## baddeleyite-type HfO₂, (N_O + S_O) complex, charge 0, spin 1/2, on the O site with 4 Hf at a mean 2.20 Å and the O site with 3 Hf at a mean 2.08 Å, about C1 symmetry, nucleus: Hf with 6 O at 2.04 to 2.27 Å and 1 S at 2.43 Å, 4.15 Å from the atom with the most spin
HSE06 hybrid DFT results
remark: this charge is never the stable one; the isotropic part lacks core polarization
principal component of A(¹⁷⁷Hf) with the smallest absolute value: 13.9 MHz
principal component of A(¹⁷⁷Hf) with the second-largest magnitude: 14.1 MHz
¹⁷⁷Hf principal hyperfine coupling constant (largest in magnitude): 19.2 MHz